formula & system & method & remark & result \\
\hline
V_O in a-In-Ga-Zn-O (In:Ga:Zn = 1:2:1) & sample #1 (171 atoms), Fermi level at the CBM, relative to ½O2 & HISS & a learned potential made the glass; not checked against measurements & formation energy at the most stable site (charge +2) 3.29 eV; formation energy at the most stable site (charge 0) 3.00 eV \\
H interstitial in 2:3:1 (In:Ga:Zn) amorphous In-Ga-Zn oxide & sample #5 (174 atoms), Fermi level at the CBM, relative to ½H2 & DD-PBE0 & a learned potential made the glass; not checked against measurements; includes a lasting rearrangement of the glass & formation energy at the most stable site (charge -1, as a hydroxyl beside two trapped electrons) -0.09 eV \\
H interstitial in amorphous In-Ga-O (In:Ga = 1:5) & sample #1 (180 atoms), Fermi level at the CBM, relative to ½H2 & hybrid DFT (HSE06) & a learned potential made the glass; not checked against measurements; includes a lasting rearrangement of the glass & formation energy at the most stable site (charge -1, as a hydroxyl beside two trapped electrons) 0.48 eV \\
interstitial hydrogen in low-density amorphous InGaZnO4 (5.24 g/cm³) & sample #7 (168 atoms), Fermi level at the CBM, relative to ½H2 & HSE06 (relaxed in HSE06) & a learned potential made the glass; not checked against measurements & formation energy at the most stable site (charge +1) -0.81 eV; formation energy at the most stable site (charge -1, counting only the hydride at -1) 0.26 eV \\